Calculated properties

We ran rev-vdW-DF2//r2SCAN+rVV10 on TiI4/hydroxylated m-ZrO2(-111), bridging OH density 4.5 nm⁻² (undissociated, 0.75 molecules/nm²) (remark: not checked against measurements; a bond of the surface opens) and found that its electronic adsorption energy ΔE_ads, exothermic negative is -2.13 eV.

We ran scalar-relativistic CCSD(T) on a pair of neutral C and Hg atoms in vacuum (pair energy minus the sum of the isolated-atom energies, lowest state found) (remark: not checked against measurements) and found that its interatomic potential energy U(r) at r = 0.2 Å is 7569.9 eV, its interatomic potential energy U(r) at r = 0.25 Å is 4688.3 eV, its interatomic potential energy U(r) at r = 0.3 Å is 3076.8 eV, its interatomic potential energy U(r) at r = 0.35 Å is 2079.7 eV, its interatomic potential energy U(r) at r = 0.4 Å is 1452.0 eV and its interatomic potential energy U(r) at r = 0.45 Å is 1046.9 eV.

We ran r2SCAN+rVV10 on Be/Hf co-doped zinc-blende AlN (4.17% Be and 4.17% Hf, as fractions of cation sites) (zero pressure, one Al44Be2Hf2N48 SQS) and found that its mean qB(Al) is 2.49 e, its mean qB(Hf) is 2.30 e, its mean qB(Be) is 1.73 e and its mean qB(N) is -2.45 e.

We ran one-shot HSE06 on r2SCAN+rVV10 orbitals and geometries on an unsupported 6-cation-layer Hf0.5Zr0.5O2 (110) slab cleaved from the tetragonal P42/nmc phase (uncapped, strained -1.5% along both in-plane axes, Hf and Zr each occupying every other cation plane, face indexed on a 3.6 × 3.6 × 5.2 Å lattice) (remark: not checked against measurements; it may have no barrier to the lower form; only metastable; the k-mesh can miss a band edge) and found that its IP (average of both sides) is 8.41 eV, its electron affinity χ (two-surface average) is 3.24 eV and its computed energy band gap (counting any surface states) is 5.18 eV.

We ran transition-state theory on r2SCAN+rVV10 on the reaction AsH3 → AsH2* + H* (with the H going to the surface's O) on amorphous HfO2 with 6.7×10¹⁴ OH/cm² (1.19 nm² periodic slab, gas held at 10 Pa) (remark: this method missed its lab check on sticking probabilities; a by-product's leaving isn't counted; one patch of a glass that a learned potential made; other bonds change too; the product can fall back, so it assumes a further step that takes 1 s) and found that its log10(net TOF / s⁻¹) at 150 °C, without competing reactions is -14.2, its log10(net TOF / s⁻¹) at 250 °C, without competing reactions is -13.8, its log10(net TOF / s⁻¹) at 350 °C, without competing reactions is -13.4 and its log10(net TOF / s⁻¹) at 450 °C, without competing reactions is -13.2.

We ran ωB97M-V/SMD//B3LYP-D4 with 12 explicit outer waters and a learned potential's vibrations on the aqueous conversion of [Ga(N2H5)(OH)(H2O)4]³⁺ (octahedral, singlet, ligand bound by 1 amine N, protonated at amine N) to [Ga(N2H4)(H2O)5]³⁺ (octahedral, singlet, ligand bound by 1 amine N) (balanced by liquid water; ligand, in any protonation state: hydrazine) (remark: not checked against measurements; unsure by about 10 kJ/mol) and found that its standard Gibbs free energy change at 25 °C is 10.0 kJ/mol.

We ran r2SCAN+rVV10 on atomic O adsorbed on fluorinated bixbyite Y2O3(111), with 3.1 bridging F per nm² (adsorbate density 0.52 nm^-2) and found that its shortest O-Y bond length between adsorbate and surface is 2.30 Å and its minimum O–O bond length, adsorbate to surface is 1.50 Å.

We ran r2SCAN+rVV10//rev-vdW-DF2 on Ni(cyclo[C(CHCH3)CHCHCHCH])(EtCp) adsorbed on Ni(111) (remark: the same calculation in rev-vdW-DF2 missed its lab check; its magnetic state may differ from rev-vdW-DF2's) and found that its E_form (ref. Ni(s), CH4(g), H2(g)) is 13.44 eV.

When Te impurity at the Σ5 (310)[001] symmetric tilt grain boundary in face-centered cubic Cu (0.81 nm² per solute atom) is calculated with r²SCAN (remark: this method missed its lab check), the E_seg at the most favorable segregation site, relative to a substitutional site in bulk Cu (negative if bound) is -1.16 eV.

We ran TASK on a dangling bond of Si3≡Si• type near the Si(001)/Si2N2O interface (depth in Si = 1.0 Å, relative to interface 2) (remark: one site in one model; one charge is only metastable; the same calculation in HSE06 failed its lab check) and found that its +1/0 trap level above the silicon valence band edge is -0.29 eV.

We ran PBEsol ΔSCF on r2SCAN+rVV10 geometries on a C atom (in CH3; bonded to 3 H, and to O of the surface) of reacted CH2 (turned into CH3 (with H from the slab, on O)) on a-Al2O3 with OH coverage of 7.2 nm⁻² (0.90 nm⁻² coverage) (remark: not checked against measurements; one small patch, and a learned potential made the glass; the surface is metastable, as it has a lower form; other products may be lower) and found that its C 1s binding energy shift relative to C bonded to 4 H in gas-phase CH4 is 0.74 eV.

We ran RPBE//rev-vdW-DF2 on the elementary step CH3C* → CH3* + C* on Al3Ti(110) with Al termination (remark: not checked against measurements) and found that its ΔE of reaction with adsorbates at infinite separation is 0.69 eV.

We ran r²SCAN on gallium-site chromium in monoclinic Ga2O3 (Ga site, CN = 6 (O), d_avg = 2.00 Å, M = 1 μB (q = +2), 2 μB (q = +1), metastable at q = +2) (remark: may be a broken-symmetry spin state; one charge would lose its carrier to a band; this method missed its lab check) and found that its (2+/+) double donor level above the valence band is -0.25 eV and its (2+/+) double donor level below the conduction band is 3.27 eV.

We ran PBEsol at r2SCAN's lattice on a nitrogen interstitial defect neighboring substitutional antimony in diamond cubic Si in Fd-3m (charge 0, Cs symmetry, local vibrational mode: the 3rd highest of 3, mostly of atoms other than the defect's N) and found that its harmonic frequency calculated in the 64-atom host supercell with one k-point is 558 cm⁻¹.

We ran r²SCAN on a freestanding 0.85-nm-thick (0001)-oriented thin film of Ru in P63/mmc (4 monolayers) and found that its g(EF), electronic density of states per atom at the Fermi level is 1.31 states/(eV atom).

We ran RPBE on the Mo adatom on bcc Mo(110) (ideal cut) (remark: the same calculation in r2SCAN missed its lab check) and found that its migration barrier along [001] is 0.56 eV, its E_act for diffusion along [001] (formation energy + hopping barrier) is 1.61 eV, its energy barrier to migration at right angles to [001] is 0.56 eV and its activation energy for diffusion perpendicular to [001] (sum of formation and migration energies) is 1.61 eV.